First-principles data

With HSE, we obtain for Ni₄InSn₇ [P-43m] an energy of formation of -0.20 eV/atom.
Calculations on Sc2BiSbO8 [Cmmm] with r²SCAN yield an energy of formation of -2.39 eV/atom.
Calculations on HgGa₄P₄Se [R3m] with SCAN (remark: doubtful: it includes the strain energy of another functional's geometry) yield an energy of formation of -0.38 eV/atom.
With MACE-MPA-0 (machine-learned potential), we obtain for Ta5Mo [Cmmm] an energy of formation of -0.06 eV/atom.
Calculations on RbLi₂ScSb₂ [P-3m1] with r²SCAN yield an energy of formation of -0.84 eV/atom.
With PBEsol+D3, we obtain for Ba2Al4Si3As [P-4m2] an energy of formation of -0.36 eV/atom.
With DFT-LDA, we obtain for YAg₂Si₂ [I4/mmm] an energy of formation of -0.50 eV/atom.
With TM, we obtain for FrK3Br4 [Cmmm] (remark: doubtful: it includes the strain energy of another functional's geometry) an energy of formation of -1.89 eV/atom.
With HSE06+D3(BJ), we obtain for MgBi2F8 [C2/m] an energy of formation of -2.79 eV/atom.
Calculations on TlPS₂TeSe [P1] with SCAN+rVV10 yield an energy of formation of -0.16 eV/atom.
With r²SCAN, we obtain for LuZnNO [P4/mmm] an energy of formation of -1.81 eV/atom.
With HSE, we obtain for ZnTl₂SiSe₄ [I-42m] an energy of formation of -0.60 eV/atom.